DFT results

Zn-Hf co-doped wurtzite AlN with 8.33% Zn and 8.33% Hf on the cation sites, (0001) epitaxial film, +1% biaxial strain, alloy modeled by one Al40Zn4Hf4N48 SQS by r2SCAN+rVV10 → V per cation 21.94 Å3, ratio of the c to the a lattice parameter 1.556, mean u parameter 0.3887, (σxx + σyy)/2 with z along the plane normal, tensile positive 4.1 GPa
Y-doped antipolar orthorhombic Pbca ZrO2 with 6.25% Y on the cation sites and 1.56% charge-compensating O vacancies on the O sites, epitaxially strained to the (001) plane of the polar phase at -3% biaxial strain, in its own lowest-energy orientation, single Zr30Y2O63 SQS by r2SCAN+rVV10 → V per cation 33.56 Å3, (σxx + σyy)/2 with z along the plane normal, tensile positive -3.8 GPa
In-substituted wurtzite Al0.83Sc0.17N (4.17% cation-site substitution), unstressed, disorder represented by a single Al38Sc8In2N48 quasirandom cell by r2SCAN+rVV10 → V per cation 22.27 Å3, ratio of the c to the a lattice parameter 1.580, mean u parameter 0.3856
Ce-substituted Hf0.5Zr0.5O2 with the tetragonal P42/nmc structure and an Ce cation fraction of 6.25%, epitaxially strained to the (001) plane of the polar phase at -1% biaxial strain, in its own lowest-energy orientation, single Hf15Zr15Ce2O64 SQS by r2SCAN+rVV10 → V per cation 33.42 Å3, (σxx + σyy)/2 with z along the plane normal, tensile positive -3.0 GPa
HfO2:Mg (Pca2₁, 3.12% cation-site substitution, 1.56% of O sites vacant for charge balance), (111) layer under equibiaxial strain of -1%, one Hf31MgO63 special quasi-random cell, domain-wall-free polarization reversal through the tetragonal phase by r2SCAN+rVV10 → VTS per cation 32.82 Å3, calculated bandgap energy (at the transition state) 4.70 eV
centrosymmetric orthorhombic (Pbcn) HfO2 with Bi dopants on 6.25% of the metal sites and dopant-compensating vacancies on 1.56% of the O sites, unstressed, disorder represented by a single Hf30Bi2O63 quasirandom cell by r2SCAN+rVV10 → V per cation 36.32 Å3
polar o-phase ZrO2 (Pca2_1) doped with La on 6.25% of cation sites, with 1.56% of the O sites vacant for charge compensation and a further 1.56% vacant uncompensated, zero pressure, single Zr30La2O62 SQS realization, uniform (no nucleation or domain walls) switching via Pbcm with through-plane O displacement past the cations by r2SCAN+rVV10 (remark: an electronic state is unsure) → VTS per cation 33.70 Å3
polar orthorhombic (Pca21) HfO2 with Lu on 3.12% of the cation sites and Ta on 3.12% of the cation sites, stress-free, one quasi-random Hf30LuTaO64 cell, uniform polarization reversal through the tetragonal structure by r2SCAN+rVV10 → VTS per cation 33.26 Å3, calculated bandgap energy (at the transition state) 4.41 eV
Ti:Hf0.5Zr0.5O2 in the non-polar Pbcn phase, 6.25% Ti on cation sites, unstressed, disorder represented by a single Hf15Zr15Ti2O64 quasirandom cell by r2SCAN+rVV10 → V per cation 36.18 Å3
Ti-substituted Zn0.67Mg0.33O in the rocksalt structure (cation-site occupancy: 2.08% Ti, 2.08% compensating vacancies), unstressed, disorder represented by a single Zn30Mg16TiO48 quasirandom cell by r2SCAN+rVV10 → V per cation 18.98 Å3
hexagonal wurtzite Ga0.75Sc0.25N with compensating cation and N vacancies at sublattice site fractions of 4.17% and 4.17% respectively, unstressed, disorder represented by a single Ga34Sc12N46 quasirandom cell by r2SCAN+rVV10 → V per cation 23.72 Å3, ratio of the c to the a lattice parameter 1.610, mean u parameter 0.3775
ZrO2:Sr (Pca2₁, 3.12% cation-site substitution, 1.56% of O sites vacant for charge balance), epitaxially strained to the (001) plane of the polar phase at 0% biaxial strain, in its own lowest-energy orientation, single Zr31SrO63 SQS by r2SCAN+rVV10 → V per cation 34.15 Å3, (σxx + σyy)/2 with z along the plane normal, tensile positive 0.0 GPa